First-principles data

BaTi$_4$Te$_8$ (R$\bar{3}$m, rhombohedral) by r²SCAN+rVV10 -> shear modulus G 16.1 GPa, Young's modulus E 40.6 GPa, Poisson's ratio σ 0.26, calculated density 5.16 g/cm3, bulk modulus (K) 26.8 GPa, elastic anisotropy index Aᵁ 1.5
LaAu$_4$Sb (F$\bar{4}$3m, cubic) by r2SCAN -> ε$_2$^inter(3 eV) 14, ε$_2$^inter(5 eV) 6.9
Pd$_2$RuTe$_2$ (Ibam, orthorhombic) by r2SCAN -> electron occupation of the 4d subshell per palladium atom 9.3, occupied Pd 4d band centre relative to E$_F$ -2.79 eV, electron occupation of the 4d subshell per ruthenium atom 7.4, occupied Ru 4d band centre relative to E$_F$ -2.46 eV, electron occupation of the 5s subshell per tellurium atom 1.7, occupied Te 5s band centre relative to E$_F$ -12.22 eV
La2NiMnO6 (Fm-3m) by HSE06 -> calculated VBM–CBM gap 2.5 eV; vs experimental value: La2NiMnO6 (phase not stated): band gap = 1.08 eV (direct)
KCoNpS$_3$ (P2$_1$/m, monoclinic) by r2SCAN -> electron occupation of the 3p subshell per potassium atom 6.0, occupied K 3p band centre relative to E$_F$ -14.42 eV, electron occupation of the 3d subshell per cobalt atom 7.6, occupied Co 3d band centre relative to E$_F$ -2.51 eV, electron occupation of the 6d subshell per neptunium atom 2.2, electron occupation of the 5f subshell per neptunium atom 4.0
Ta$_6$Nb (R$\bar{3}$, rhombohedral) by r2SCAN -> Ta 5d projected DOS at the Fermi level (states/eV per Ta atom) 1.06, Nb 4d projected DOS at the Fermi level (states/eV per Nb atom) 1.03
MgFeF$_5$ (P2$_1$/c, monoclinic) by r²SCAN+U -> Pugh's ductility index (B/G) 1.60, longitudinal wave velocity 5.86 km s⁻¹, S-wave velocity V$_S$ 3.42 km s⁻¹, average sound velocity 3.80 km s⁻¹, Debye temperature 491 K, κ$_{min}$ 1.3 W/mK
SrPdAuSi2 (I-4m2) by r2SCAN -> Pd quadrupolar coupling constant C$_Q$ (absolute value) 30.6 MHz, Pd NQR frequency ν$_{NQR}$ (highest line) 9.18 MHz, principal EFG component V$_{zz}$ at the Si site 1.05 ×10²¹ V/m², η$_Q$(Si) 0.73
Sc$_4$Rh$_2$AuIn (R$\bar{3}$m, rhombohedral) by r2SCAN -> D(E$_F$) 0.67 per eV per atom
SrYPuO6 (P-31c) by r²SCAN+U -> average QTAIM atomic volume of Sr 18.1 Å³, average QTAIM atomic volume of Y 13.1 Å³, average QTAIM atomic volume of Pu 13.1 Å³, average QTAIM atomic volume of O 16.7 Å³
Mg$_5$Pt$_6$Au (Immm, orthorhombic) by r2SCAN -> DOS at E$_F$ with SOC 0.27 per eV per atom
Ni7PdPt3 (P1) by r2SCAN -> volume per atom 12 Å³/atom
TaMnPt$_2$ (P4/mmm, tetragonal) by r2SCAN -> abs(m$_{spin}$) on Ta (SOC) 0.69 Bohr magnetons, abs(m$_{spin}$) on Mn (SOC) 3.11 Bohr magnetons, total spin moment (SOC included) 2.04 μB per formula unit
Ni$_4$RhPt$_7$ (P$\bar{1}$, triclinic) by r2SCAN -> magnetic moment per atom 0.6 μB per atom
HfCoZn$_{11}$ (C2/m, monoclinic) by r2SCAN -> Co quadrupolar coupling constant C$_Q$ (absolute value) 35.7 MHz, Co NQR frequency ν$_{NQR}$ (highest line) 7.56 MHz
Zr$_5$Mn (C2/m, monoclinic) by r2SCAN -> average QTAIM atomic volume of Zr 21.6 Å³, average QTAIM atomic volume of Mn 22.1 Å³
Rb$_2$PuTa$_3$O$_{12}$ (R$\bar{3}$m, rhombohedral) by r2SCAN -> calculated VBM–CBM gap 1.4 eV
MgZrPt$_2$Sb$_2$ (I$\bar{4}$2d, tetragonal) by r2SCAN -> hole effective mass m$_h$* in the (001) plane 0.47 m0, hole mass parallel to the c-axis 0.17 m0
LaAlSn (P$\bar{6}$m2, hexagonal) by r2SCAN -> Al quadrupolar coupling constant C$_Q$ (absolute value) 2.60 MHz, Al NQR frequency ν$_{NQR}$ (highest line) 0.779 MHz, principal EFG component V$_{zz}$ at the Sn site -6.14 ×10²¹ V/m², η$_Q$(Sn) 0.00
MoCo (R$\bar{3}$m, rhombohedral) by r2SCAN -> formation energy 0.1 eV/atom
RhPt$_2$ (Cmcm, orthorhombic) by r2SCAN -> DOS at E$_F$ with SOC 1.30 per eV per atom, cohesive energy including spin-orbit coupling 5.21 eV/atom
Ba$_2$AuAl$_7$ (P$\bar{4}$m2, tetragonal) by r2SCAN -> mean Bader charge on barium atoms 1.16 e, mean Bader charge on gold atoms -1.89 e, mean Bader charge on aluminum atoms -0.06 e
TiAs2O7 (P21/c) by r2SCAN -> shear modulus G 37.2 GPa, Young's modulus E 80.0 GPa, Poisson's ratio σ 0.08, calculated density 3.75 g/cm3, bulk modulus (K) 31.3 GPa, elastic anisotropy index Aᵁ 0.89
Li3CuP3 (C2/m) by r2SCAN -> average QTAIM atomic volume of Li 3.6 Å³, average QTAIM atomic volume of Cu 14.4 Å³, average QTAIM atomic volume of P 26.4 Å³